{"compound": "CaIrGa4", "space_group": "Pmma", "method": "r2SCAN", "reflectance at a wavelength of 450 nm [%]": 60, "reflectance at a wavelength of 550 nm [%]": 56, "reflectance at a wavelength of 633 nm [%]": 55, "reflectance at a wavelength of 650 nm [%]": 54}
{"compound": "MgB", "space_group": "Fmmm, orthorhombic", "method": "r2SCAN", "maximum ρλ over the transport axes [×10⁻¹⁶ Ω m²]": 20.9}
{"compound": "Sc4HfAs5", "space_group": "Immm, orthorhombic", "method": "r2SCAN", "maximum ρλ over the transport axes [×10⁻¹⁶ Ω m²]": 40.6}
{"compound": "BaCdBe2Cl8", "space_group": "R-3, rhombohedral", "method": "r2SCAN", "mean atomic volume [Å^3/atom]": 22.9}